{"formula": "CoNbB2", "sg": "No. 62", "xc": "r2SCAN", "reflectivity (450 nm) [%]": 47, "reflectivity (550 nm) [%]": 52, "reflectivity (633 nm) [%]": 53, "reflectivity (650 nm) [%]": 53}
{"formula": "MnLaSi2", "sg": "No. 63", "xc": "r2SCAN", "reflectivity (450 nm) [%]": 49, "reflectivity (550 nm) [%]": 51, "reflectivity (633 nm) [%]": 52, "reflectivity (650 nm) [%]": 52}
{"formula": "Ga2ZnMgSc2", "sg": "No. 187", "xc": "r2SCAN", "reflectivity (450 nm) [%]": 39, "reflectivity (550 nm) [%]": 48, "reflectivity (633 nm) [%]": 52, "reflectivity (650 nm) [%]": 53}
{"formula": "Ga2Ag6Y", "sg": "No. 123", "xc": "r2SCAN", "reflectivity (450 nm) [%]": 53, "reflectivity (550 nm) [%]": 71, "reflectivity (633 nm) [%]": 74, "reflectivity (650 nm) [%]": 75}
{"formula": "CuPd3Y4", "sg": "No. 25", "xc": "r2SCAN", "reflectivity (450 nm) [%]": 43, "reflectivity (550 nm) [%]": 52, "reflectivity (633 nm) [%]": 53, "reflectivity (650 nm) [%]": 53}
{"formula": "HfAu2Zn", "sg": "P4/mmm", "xc": "r2SCAN", "reflectivity (450 nm) [%]": 44, "reflectivity (550 nm) [%]": 49, "reflectivity (633 nm) [%]": 67, "reflectivity (650 nm) [%]": 70}
{"formula": "Al2NbZr", "sg": "No. 123", "xc": "r2SCAN", "reflectivity (450 nm) [%]": 47, "reflectivity (550 nm) [%]": 45, "reflectivity (633 nm) [%]": 52, "reflectivity (650 nm) [%]": 55}
{"formula": "NpCo2", "sg": "R3m", "xc": "r2SCAN", "reflectivity (450 nm) [%]": 57, "reflectivity (550 nm) [%]": 58, "reflectivity (633 nm) [%]": 59, "reflectivity (650 nm) [%]": 60}
{"formula": "PtPd2SrAs", "sg": "No. 129", "xc": "r2SCAN", "reflectivity (450 nm) [%]": 43, "reflectivity (550 nm) [%]": 51, "reflectivity (633 nm) [%]": 51, "reflectivity (650 nm) [%]": 51}
{"formula": "CoMn3Ti4", "sg": "No. 123", "xc": "r2SCAN", "reflectivity (450 nm) [%]": 55, "reflectivity (550 nm) [%]": 52, "reflectivity (633 nm) [%]": 52, "reflectivity (650 nm) [%]": 52}
{"formula": "InMgLa", "sg": "No. 74", "xc": "r2SCAN", "reflectivity (450 nm) [%]": 55, "reflectivity (550 nm) [%]": 63, "reflectivity (633 nm) [%]": 65, "reflectivity (650 nm) [%]": 65}
{"formula": "ZnFe2V", "sg": "No. 225", "xc": "r2SCAN", "reflectivity (450 nm) [%]": 54, "reflectivity (550 nm) [%]": 58, "reflectivity (633 nm) [%]": 52, "reflectivity (650 nm) [%]": 51}
{"formula": "Au9Mg3Y2", "sg": "No. 21", "xc": "r2SCAN", "reflectivity (450 nm) [%]": 55, "reflectivity (550 nm) [%]": 64, "reflectivity (633 nm) [%]": 61, "reflectivity (650 nm) [%]": 61}
{"formula": "Rh2ScY", "sg": "No. 123", "xc": "r2SCAN", "reflectivity (450 nm) [%]": 30, "reflectivity (550 nm) [%]": 45, "reflectivity (633 nm) [%]": 55, "reflectivity (650 nm) [%]": 56}
{"formula": "Al15Ga3Cu2La5", "sg": "No. 107", "xc": "r2SCAN", "reflectivity (450 nm) [%]": 57, "reflectivity (550 nm) [%]": 58, "reflectivity (633 nm) [%]": 62, "reflectivity (650 nm) [%]": 62}
{"formula": "ZnAuNiSc", "sg": "No. 216", "xc": "r2SCAN", "reflectivity (450 nm) [%]": 43, "reflectivity (550 nm) [%]": 52, "reflectivity (633 nm) [%]": 58, "reflectivity (650 nm) [%]": 60}